At the optB86b-vdW level, Ir1 Rh7 (space group Fm-3m, cubic) shows a volume of 14 Å³ per atom.
According to r²SCAN+rVV10, As1 Ge1 Te2 Ti2 (space group P-4m2, tetragonal) has a density of electronic states g(E) within roughly 0.4 eV on either side of the Fermi level of 0.381 states/eV per atom.
According to HSE06 hybrid DFT, tetragonal ZrO2 (-1% biaxial strain in the (100) plane) has a calculated lowest direct band-gap energy E_dir of 5.767 eV. In experiments on ZrO2 (tetragonal, P42/nmc), the smallest direct gap is 5.87 eV (film, nanostructure, 5 nm layers in Al2O3 nanolaminate, Al2O3 absorption subtracted, optical transmission and reflection).
At the AM05+U+SOC level, Cu1 O2 S1 Si1 (space group Pmc21, orthorhombic) (at 4 GPa) (remark: doubtful) shows a net magnetic moment μ of 0.1 μ_B/atom.